DFT results

[r2SCAN] ScGa2AlN4 in P-42m: E_form = -1.12 eV/atom
[revPBE] Ti5CN4 in R-3m (remark: doubtful: it includes the strain energy of another functional's geometry): E_form = -1.45 eV/atom
[MACE-MPA-0 (machine-learned potential)] Mg6SnO7 in R-3m: E_form = -2.52 eV/atom
[r2SCAN+rVV10] Ge2V2Te5 in P-3m1, P-3m1 order with 0% unlike pairs (remark: doubtful: it includes the strain energy of another functional's geometry): E_form = -0.22 eV/atom
[PBE] KAlHf2O6 in Fm-3m: E_form = -2.27 eV/atom
[r2SCAN] SbAl5PAs5 in Cm: E_form = -0.42 eV/atom
[PET-OMAD-S (machine-learned potential)] BaCu2PAs in P4mm: E_form = -0.33 eV/atom
[PBE] AuPdGa2 in Fm-3m: E_form = -0.30 eV/atom
[LDA] GePb2C3 in P3m1 (remark: doubtful: it includes the strain energy of another functional's geometry): E_form = 1.39 eV/atom
[rev-vdW-DF2] BaSnCO in P3m1: E_form = -0.72 eV/atom
[PBE] tantalum pentoxide in Cmmm (remark: doubtful: it includes the strain energy of another functional's geometry): E_form = -2.80 eV/atom [experiment: Ta2O5 (phase not stated): formation enthalpy = -3.02 eV/atom (298 K)]
[PBEsol] Sr2RuSnO6 in I4/m (remark: doubtful: it includes the strain energy of another functional's geometry): E_form = -2.12 eV/atom
[MACE-MPA-0 (machine-learned potential)] Co11Pd3 in P3m1: E_form = 0.07 eV/atom
[PET-MAD-S 1.6 (machine-learned potential)] In2AsSb in P4/mmm: E_form = -0.06 eV/atom
[PBE] SiSn in P-6m2: E_form = 0.15 eV/atom
[LDA] SnSiC2 in P-6m2: E_form = 1.10 eV/atom